Computed values

Task: estimate the RPBE//rev-vdW-DF2 result for the surface reaction SiH2I2* → SiH2I* + I* on nickel-terminated δ-Ni2Si(100) (axes b < a < c) precovered with 5.7 chlorine atoms/nm² (surface cell area 1.05 nm²) (remark: not checked against measurements; an adsorbed state may be short-lived; it may split as it lands).
Answer: reaction energy E_rxn, non-interacting separate adsorbates -0.95 eV

Task: estimate the rev-vdW-DF2 result for *CH3C(CH2)OH → *CH3C(CH)OH + *H on NiAl(100) (Al-terminated) (remark: not checked against measurements).
Answer: reaction energy E_rxn, non-interacting separate adsorbates 0.45 eV

Q: What does optB88-vdW//rev-vdW-DF2 give for the reaction CH2CO* → CH2* + CO* on Al/Ru-terminated RuAl(110) (remark: not checked against measurements)?
A: The reaction energy E_rxn, non-interacting separate adsorbates is -0.59 eV.

Task: estimate the r2SCAN+rVV10//rev-vdW-DF2 result for the reaction Pt(MeCp)(CH3)3* + H* → Pt(CH3)3* + MeCpH* on Pt(111) (MeCpH: 1-methylcyclopentadiene) (remark: this method puts whole depositions too far uphill).
Answer: reaction energy E_rxn, non-interacting separate adsorbates -2.27 eV

Q: What does rev-vdW-DF2//r2SCAN+rVV10 give for the etch step (*N)(*O)2Si(NH2) + HF(g) → (*N)(*O)2SiF + NH3(g) (HF replacing NH2, with a neighbouring group of the surface as the proton's relay) on amorphous Si2N2O surface with 1.7 NH2/nm², 3.4 OH/nm² and 3.4 NH/nm² (fourfold-coordinated Si, initially 1.63/1.64 Å from its O neighbors and 1.71/1.72 Å from its N neighbors, 1.71 Å bond dissociates, 1.18 nm² simulation cell) (remark: not checked against measurements; its edge-sharing tetrahedra may be unusually reactive; one patch of a glass that a learned potential made; one site of one small amorphous model; the surface is metastable, as it has a lower form)?
A: The ΔE_rxn with reactants and products at infinite separation is -0.81 eV, the ΔE_rxn from isolated reactants to adsorbed products (before desorption) is -1.17 eV and the E_des of the gaseous product is 0.36 eV.

Q: What does RPBE//r2SCAN+rVV10 give for the reaction SiMe3(NMe2) → SiMe3* + NMe2* (dissociative adsorption) on uncovered Rh(111) surface (0.99 nm² surface cell) (remark: not checked against measurements; its electronic state is in doubt; r2SCAN+rVV10's magnetism here may be an artefact)?
A: The reaction energy at the most stable site found, from separated reactants to product is 0.33 eV.

Q: What does RPBE//rev-vdW-DF2 give for loss of the cyclo-CCHCHCHCHCH ligand from W(cyclo-CCHCHCHCHCH)(C6H6)* to the W(110) surface, leaving W(C6H6)* (remark: this method puts whole depositions too far uphill; an adsorbate's ring lies on the surface, and has nearly left its metal)?
A: The reaction energy E_rxn, non-interacting separate adsorbates is 0.33 eV.

Q: What does rev-vdW-DF2//r2SCAN+rVV10 give for the reaction O-H* + SiH2Cl2 → O-SiH2Cl* + HCl (first ligand exchange) on hydroxylated β-Ga2O3(010) with 5.8 terminal OH nm⁻² plus 5.8 bridging OH nm⁻² (1.37 nm² supercell) (remark: not checked against measurements; other bonds change too)?
A: The reaction energy with reactants and products at infinite separation is -0.12 eV, the E(adsorbed products before desorption) − E(separated reactants) is -0.44 eV and the energy required to desorb the gaseous product is 0.31 eV.

Task: estimate the optB88-vdW//rev-vdW-DF2 result for the reaction cyclo[C(CO)CHCHCHCH]* → cyclo[CCHCHCHCH]* + CO* on Ir(100) (remark: not checked against measurements).
Answer: reaction energy E_rxn, non-interacting separate adsorbates -0.53 eV

Task: estimate the optB88-vdW//rev-vdW-DF2 result for SiH2I2(ads) → SiH2I(ads) + I(ads) over I-precovered (5.2 per nm²) Ni/Si-terminated NiSi(111) (surface cell area 1.16 nm²) (remark: not checked against measurements; it may split as it lands; the layer rearranges into a higher form than its reference, and a lower one may exist; an adsorbed state may be short-lived).
Answer: reaction energy E_rxn, non-interacting separate adsorbates 0.44 eV

Task: estimate the r2SCAN+rVV10 result for the reaction La-O + HCl → La-Cl + H-O of one molecule with one La-O bond in LaAlO3 (amorphous) (one 2.6 Å La–O bond selected for low product energy, attacked La with 7 O neighbours, leaving O with 4 La neighbours at 97°, 113° and 126° to the bond) (remark: this method missed its lab check on reaction energies; a learned potential made the glass; other bonds change too; the search is unsure in glasses with a metal; the molecule falls apart with no barrier).
Answer: energy of reaction from the separated gas molecule and glass, negative when energetically favored -1.58 eV

Task: estimate the rev-vdW-DF2//r2SCAN+rVV10 result for the reaction Si2Cl6 → SiCl3* + SiCl3* (dissociative adsorption; SiCl3 = trichlorosilyl) on (0001)-oriented Ru surface carrying 25% of a monolayer of O in hcp hollows with 2×2 ordering (1.01 nm² surface cell) (remark: not checked against measurements).
Answer: E_rxn (product vs. separated reactants) -2.82 eV

Task: estimate the HSE06-D3(BJ)//r2SCAN+rVV10 result for the etch step *SH + *SH → *S + H2S(g) (H2S forming from SH and a neighbouring SH; once the site has reacted with 2 HBr) on bare ZnS(110) of the F4̄3m zinc-blende polymorph (1.22 nm² surface cell) (remark: not checked against measurements; other bonds change too; the initial surface may have a lower form).
Answer: reaction energy to the separated products, at the best site found 0.79 eV

Task: estimate the rev-vdW-DF2 result for the reaction CH* → C* + H* on Sc/Si-terminated ScSi(010) (axes c < a < b) (remark: not checked against measurements).
Answer: reaction energy E_rxn, non-interacting separate adsorbates 0.51 eV

Q: What does r2SCAN+rVV10//rev-vdW-DF2 give for the reaction SiHCl3* → SiHCl2* + Cl* on Co/Si-terminated CoSi(100) precovered with 1.9 (EtCp) per nm² (1.56 nm² cell) (remark: not checked against measurements; it may split as it lands; the slab's lower magnetic state isn't used)?
A: The reaction energy E_rxn, non-interacting separate adsorbates is -1.34 eV.

Q: What does rev-vdW-DF2//r2SCAN+rVV10 give for the etch step (*O)SiF3 + CF2(g) → SiF3-CF2-*O (CF2 inserting into the Si-O back bond; once the site has reacted with 2 HF) on a-SiO2 with F at an areal density of 4.1 × 10¹⁴ cm⁻² (initial Si coordination: F at 1.56, F at 1.57, F at 1.57, O at 1.60 Å, bond broken: 1.60 Å, lateral cell area 1.45 nm²) (remark: not checked against measurements; an adsorbed atom ends beneath the surface; one patch of a glass that a learned potential made; one site of one small amorphous model; the surface is metastable, as it has a lower form)?
A: The reaction energy from separated reactants to product at the most favorable site found is -1.09 eV.

Q: What does optB88-vdW//rev-vdW-DF2 give for the reaction C2H2* → 2 CH* on Al/Cu-terminated η2-CuAl(001) (axes b < c < a) (remark: not checked against measurements)?
A: The reaction energy E_rxn, non-interacting separate adsorbates is 0.34 eV.

Q: What does r2SCAN+rVV10//rev-vdW-DF2 give for cleavage of the Hf–N(CH3)2 bond in adsorbed Hf(N(CH3)2)(NH2), yielding Hf(NH2)* + N(CH3)2*, on Hf/N-terminated HfN(100) (remark: this method puts whole depositions too far uphill)?
A: The reaction energy E_rxn, non-interacting separate adsorbates is 1.23 eV.

Q: What does rev-vdW-DF2 on r2SCAN+rVV10 geometries give for the reaction Si-O + HF → Si-F + H-O of one molecule with one Si-O bond in La2Si2O7 (amorphous) (for one 1.63 Å Si–O bond chosen for a low-energy transition state, attacked Si bonded to 4 O, leaving O bonded to 1 Si and 2 La at 94° and 133° to that bond) (remark: the same calculation in r2SCAN+rVV10 missed its lab check on reaction energies; a learned potential made the glass; other bonds change too; the search is unsure in glasses with a metal; the molecule splits at another bond first; the attacked bond doesn't fully break)?
A: The energy of reaction from the separated gas molecule and glass, negative when energetically favored is -0.41 eV.

Task: estimate the RPBE//rev-vdW-DF2 result for the reaction Al(C2H5)(MeCp)* → Al(C2H5)* + (MeCp)* on Al-terminated D023-ZrAl3(110) (remark: this method puts whole depositions too far uphill).
Answer: reaction energy E_rxn, non-interacting separate adsorbates -0.49 eV

Q: What does RPBE//rev-vdW-DF2 give for CH3(a) → CH2(a) + H(a) on CoSi2(110)-Co/Si (remark: not checked against measurements)?
A: The reaction energy E_rxn, non-interacting separate adsorbates is 0.07 eV.

Task: estimate the r2SCAN on r2SCAN+rVV10 geometries result for the reaction Si-F + H2S → Si-SH + HF of one molecule with one Si-F bond in fluorine-doped silicate glass (SiOF) with 7 at% F (Si36F8O68 supercell) (for one representative 1.58 Å bond, attacked Si with Si–F 1.58 Å and Si–O 1.60, 1.62 and 1.62 Å, leaving F bonded to 1 Si) (remark: the same calculation in r2SCAN+rVV10 missed its lab check on reaction energies; the glass is a bond-switching model).
Answer: energy of reaction (referenced to the free gas and pristine glass, with the byproduct desorbed to the gas phase, negative when favorable) 1.25 eV

Task: estimate the PBE0-D3(BJ) on r2SCAN+rVV10 geometries result for the reaction Si-Si + H2S → Si-SH + H-Si of one molecule with one Si-Si bond in hydrogenated amorphous silicon, with 10% H (modelled as H12Si108) (at one 2.41 Å bond picked as typical, with the attacked Si bonded to 4 Si, and the leaving Si to 4 Si at angles of 90°, 107° and 118° to the bond) (remark: the same calculation in r2SCAN+rVV10 missed its lab check on reaction energies; a learned potential made the glass; some cells of the glass have a lower form).
Answer: energy of reaction from the separated gas molecule and glass, negative when energetically favored -0.68 eV

Q: What does r2SCAN+rVV10//rev-vdW-DF2 give for adsorbed CH2N → adsorbed CH2 + adsorbed N on θ-CuAl2(101) with Al/Cu termination (remark: not checked against measurements; the surface itself rearranges)?
A: The reaction energy E_rxn, non-interacting separate adsorbates is -0.44 eV.